- GaSb–AlSb alloy (40% AlSb) doped with Zn to 10^19.5 cm⁻³, grown at 700 °C, anion share 1 and a hydrogen partial pressure of 10^−3 bar, with a post-growth anneal at 350 °C: r²SCAN log₁₀(p/cm⁻³) 19.50, acceptor energy level 0.0198 eV, log₁₀ solid solubility (cm⁻³) 20.74, chemical potential excess over saturation -0.685 eV